Computed values

substitutional Mn (Ni site) at the (110) twin boundary of NiSi in the MnP structure, 1.47 solute atoms/nm² / RPBE (remark: not checked against measurements) / E_seg (best site, relative to the matching site in bulk NiSi, negative if bound): -0.07 eV